Ti2CN [I4_1/amd], F bound to the C vacancy, F incorporated from HF (releasing H2), 6 Ti neighbours, one N_C antisite, including vacancy formation, removed C referred to elemental C
functional: r2SCAN+rVV10 on rescaled r2SCAN geometries
remark: not checked against measurements
solution energy (without zero-point energy): 0.03 eV
solution energy (with zero-point energy from r2SCAN): -0.03 eV

VN [P-6m2], Sn at an interstitial site
functional: RPBE on r2SCAN geometries
remark: not checked against measurements; it pushes an atom of V off its site
solution energy (against bulk Sn): 15.07 eV

MoP [P-6m2], K on Mo's site
functional: RPBE on r2SCAN geometries
remark: not checked against measurements
solution energy (against bulk K and bulk Mo): 5.46 eV

ZrN [Fm-3m], K on Zr's site, rich limits set by the pure elements or spontaneous vacancies, ignoring other compounds
functional: PBEsol on r2SCAN geometries
remark: not checked against measurements
solution energy (Zr-rich, K from bulk K): 4.30 eV
solution energy (N-rich, K from bulk K): 1.32 eV

ZrSi2 [Cmcm], B bound to the Si vacancy, B at V_Si, lowest-energy of the inequivalent Si sites, CN = 2 Si, E_f of V_Si included, μ_B from B2H6 releasing H2, μ_Si from pure Si
functional: PBEsol on rescaled r2SCAN geometries
remark: not checked against measurements
solution energy (without zero-point energy): 0.64 eV
solution energy (with zero-point energy from r2SCAN): 0.28 eV

IrAl [Pm-3m], Sn on Ir's site
functional: optB86b-vdW on r2SCAN geometries
remark: not checked against measurements; may not be converged with the cell's size
solution energy (against bulk Sn and bulk Ir): 4.61 eV

Rh interstitial in a-SrTiO3, total cell charge 0, mean over cells of the lowest-energy site
functional: PBEsol on r2SCAN geometries
remark: not checked against measurements; a learned potential made the glass
solution energy (against bulk Rh): 2.67 eV
solution energy (against a free Rh atom): -4.00 eV

Ti5Si3 [P6_3/mcm], F at an interstitial site, preferred site, F with 6 Ti nearest neighbors, HF as F source and H2 as by-product
functional: RPBE on rescaled r2SCAN geometries
remark: not checked against measurements
solution energy (without zero-point energy): -0.73 eV
solution energy (with zero-point energy from r2SCAN): -0.79 eV

Re interstitial in a-Ru50Zr50, seeded in the largest open-volume sites and relaxed, site-averaged
functional: DFT (r2SCAN)
remark: not checked against measurements; a learned potential made the glass
solution energy (against bulk Re): 0.82 eV
solution energy at the easiest hop's saddle (against bulk Re): 1.86 eV

IrO2 [P42/mnm], Rh on Ir's site, rich limits set by the pure elements or spontaneous vacancies, ignoring other compounds
functional: RPBE on r2SCAN geometries
remark: not checked against measurements
solution energy (Ir-rich, Rh from bulk Rh): -0.23 eV
solution energy (O-rich, Rh from bulk Rh): -2.05 eV

Ca interstitial in a-Zr2Al2O7, q = +2, EF = Eg/2 above the VBM, average of the lowest-energy sites of all cells
functional: PBEsol on r2SCAN geometries
remark: not checked against measurements; a learned potential made the glass
solution energy (against bulk Ca): -3.98 eV
solution energy (against a free Ca atom): -6.08 eV

TiSi2 [Cmcm], Cd incorporated on the Si sublattice, most stable of the symmetry-inequivalent sites
functional: optB86b-vdW on r2SCAN geometries
remark: not checked against measurements
solution energy (against bulk Cd and bulk Si): 1.22 eV

AlRh [Pm-3m], Na incorporated on the Rh sublattice
functional: optB86b-vdW on r2SCAN geometries
remark: not checked against measurements
solution energy (against bulk Na and bulk Rh): 3.64 eV

Pd2Si [P-62m], B bound to the Pd vacancy, symmetry-distinct Pd site of lowest energy, 2 B–Si and 4 B–Pd contacts, vacancy creation included, B via conversion of B2H6 to H2, elemental Pd reservoir
functional: r2SCAN+rVV10 on rescaled r2SCAN geometries
remark: not checked against measurements; a site further from the vacancy may bind it more
solution energy (without zero-point energy): 2.77 eV
solution energy (with zero-point energy from r2SCAN): 2.42 eV

K interstitial in a-Ru37Ta37N26, seeded in the largest open-volume sites and relaxed, site-averaged
functional: RPBE on r2SCAN geometries
remark: not checked against measurements; a learned potential made the glass
solution energy (against bulk K): 2.97 eV

an extra Ga atom in amorphous Cu50Zr50, relaxed from the largest voids, mean over sites
functional: RPBE on r2SCAN geometries
remark: not checked against measurements; a learned potential made the glass
solution energy (against bulk Ga): -0.49 eV

Ni2Si [Pnma], Ir on Si's site
functional: RPBE on r2SCAN geometries
remark: not checked against measurements
solution energy (against bulk Ir and bulk Si): 2.40 eV

an extra Au atom in amorphous Ni55W45, relaxed from the largest voids, mean over sites
functional: PBEsol on r2SCAN geometries
remark: not checked against measurements; a learned potential made the glass
solution energy (against bulk Au): 0.74 eV

HfC [Fm-3m], F at an interstitial site, lowest-energy site, F kicks out C and occupies its site, F coordinated by 6 Hf and 1 C, host C displaced off-lattice, F referenced to gas-phase F2
functional: DFT (r2SCAN)
remark: not checked against measurements
solution energy (without zero-point energy): 0.14 eV
solution energy (with zero-point energy): 0.16 eV

Ti2N [P4_2/mnm], Re incorporated on the Ti sublattice
functional: RPBE on r2SCAN geometries
remark: not checked against measurements
solution energy (against bulk Re and bulk Ti): 1.75 eV

one Ni interstitial in carbon-doped oxide (SiCOH) with a methyl-to-Si ratio of 1/3, total cell charge 0, mean over cells of the lowest-energy site
functional: DFT (r2SCAN)
remark: not checked against measurements; the glass is a bond-switching model
solution energy (against bulk Ni): 2.94 eV
solution energy (against a free Ni atom): -1.65 eV

Mo3Si [Pm-3n], In incorporated on the Si sublattice
functional: PBEsol on r2SCAN geometries
remark: not checked against measurements
solution energy (against bulk In and bulk Si): 2.25 eV

IrSi [Pnma], Ge incorporated on the Si sublattice, chemical potentials bounded by the elemental phases or spontaneous vacancy formation, competing compounds not considered
functional: RPBE on r2SCAN geometries
remark: not checked against measurements
solution energy (Ir-rich, Ge from bulk Ge): -0.54 eV
solution energy (Si-rich, Ge from bulk Ge): 0.78 eV

TaSi2 [P6_222], Fe incorporated on the Ta sublattice, chemical potentials bounded by the elemental phases or spontaneous vacancy formation, competing compounds not considered
functional: optB86b-vdW on r2SCAN geometries
remark: not checked against measurements
solution energy (Ta-rich, Fe from bulk Fe): 1.66 eV
solution energy (Si-rich, Fe from bulk Fe): 0.29 eV

HfB2 [P6/mmm], Ag incorporated on the Hf sublattice
functional: optB86b-vdW on r2SCAN geometries
remark: not checked against measurements; may not be converged with the cell's size
solution energy (against bulk Ag and bulk Hf): 5.88 eV

Al3Ni2 [P-3m1], I at an interstitial site, energetically most favorable site, I supplied by HI precursor, H2 given off
functional: r2SCAN+rVV10 on rescaled r2SCAN geometries
remark: not checked against measurements; the lowest interstitial has a host atom off its site, which may take a high barrier to reach; in the undisturbed crystal it would dissolve less, bind to vacancies much more strongly and perhaps move faster
solution energy (without zero-point energy): 4.20 eV
solution energy (with zero-point energy from r2SCAN): 4.22 eV

HfN [Fm-3m], interstitial He, most stable site, He next to 4 N and 4 Hf, He taken from He gas
functional: PBEsol on rescaled r2SCAN geometries
remark: not checked against measurements
solution energy (without zero-point energy): 4.29 eV
solution energy (with zero-point energy from r2SCAN): 4.43 eV

an extra In atom in amorphous Ga2O3, charge +3, Fermi level at mid-gap, mean over cells' lowest sites
functional: HSE06 on r2SCAN geometries
remark: not checked against measurements; a learned potential made the glass
solution energy (against a free In atom): -5.03 eV

an extra Zn atom in amorphous Ru50Ta50, relaxed from the largest voids, mean over sites
functional: PBEsol on r2SCAN geometries
remark: not checked against measurements; a learned potential made the glass
solution energy (against bulk Zn): 0.28 eV

WN [Pm-3m], La incorporated on the W sublattice, chemical potentials bounded by the elemental phases or spontaneous vacancy formation, competing compounds not considered
functional: PBEsol on r2SCAN geometries
remark: not checked against measurements
solution energy (W-rich, La from bulk La): 4.12 eV
solution energy (N-rich, La from bulk La): 3.03 eV

TaN [P-62m], Ti on Ta's site, the lowest of the inequivalent sites, rich limits set by the pure elements or spontaneous vacancies, ignoring other compounds
functional: optB86b-vdW on r2SCAN geometries
remark: not checked against measurements; may not be converged with the cell's size
solution energy (Ta-rich, Ti from bulk Ti): -1.42 eV
solution energy (N-rich, Ti from bulk Ti): -4.10 eV

Au interstitial in a-Ni50Ta50, seeded in the largest open-volume sites and relaxed, site-averaged
functional: RPBE on r2SCAN geometries
remark: not checked against measurements; a learned potential made the glass
solution energy (against bulk Au): 0.47 eV